Calculated properties

Compound; Space group; Method; Result; experimental value
Sb2Te3; P-3m1, #164; DFT-r2SCAN; "DOS effective mass of electrons m_de 0.55 m0; electron effective mass along the lightest direction (r2SCAN) 0.12 m0; effective mass m* of electrons along the axis of largest mass from the r²SCAN meta-GGA 0.27 m0; splitting between the lowest and next conduction bands at the conduction band minimum 0.36 eV; hole density-of-states effective mass 0.12 m0; smallest principal effective mass of holes 0.12 m0"; Sb2Te3 (R-3m): hole mass 0.34 m_e (300 K)
AgAl intermetallic; P213, #198; DFT-r2SCAN; "energy width of the hyperbolic regime 0.00 eV; chroma √(a*² + b*²) 1; lightness in CIE L*a*b* colour space 91; a* -1; color coordinate b* 0.00; lowest plasma energy E_p over electric-field directions 4.38 eV"; -
Rb2MgSiS4; C2; DFT-r2SCAN; total magnetic moment per atom 0.0 Bohr magnetons per atom; -
rubidium iron selenide (RbFeSe2); I-42d, #122; r2SCAN+rVV10; atomic volume 29 Å³/atom; -
HfTiTc intermetallic; Cmcm, #63; DFT-r2SCAN; formation enthalpy -0.4 eV/atom; -
gamma-ZnCl2; -; r2SCAN+D4; static ε_r 6; -
Zr4CN3; P4/mmm, #123; isotropic Eliashberg theory in PBEsol; superconducting transition temperature from isotropic Eliashberg theory 6.0 K; -
lithium aluminum chloride (LiAlCl4); Pc, #7; DFT-HSE06; calculated band-gap energy 7.1 eV; -